At the r2SCAN level, monoclinic KVO2(SeO3) (space group P21, monoclinic) shows a calculated E_g of 3.08 eV.

At the r2SCAN level, rhombohedral Ni9Pt28 (space group R-3, rhombohedral) shows a calculated E_g of 0.00 eV.